crystal; system; theory; remark; QTAIM charge of the reacting W atom at the transition state [e]; QTAIM charge of the reacting O atom at the transition state [e]; QTAIM charge of the reacting Hf atom at the transition state [e]; QTAIM charge of the reacting Cl atom at the transition state [e]
bare tungsten(110); "reaction [C5H7O2]* + HfCl4 → Cl* + [C5H7O2]HfCl3* at a full inhibitor layer of acetylacetone (enol) (bound by Hacac → C5H7O2* + ½ H2; 2.7 per nm²), in-plane cell area 1.48 nm²"; r2SCAN+rVV10; an unconfirmed saddle; 0.15; -1.17; 2.37; -0.68